{"compound": "a Si dangling bond (backed by three C) with As in place of the Si near the interface of SiO2 on the polar faces of 4H-SiC", "system": "0.8 Å into the 4H-SiC from interface 1, the Si face, (0001), of 4H-SiC against SiO2", "method": "HSE06 hybrid DFT", "remark": "one site in one model", "net spin moment of the cell at charge 0 [μ_B]": 0.00, "shortest bond length of the As atom, to C, charge state 0 [Å]": 2.003, "IAO-based partial atomic charge on As at total charge 0 [e]": 0.58}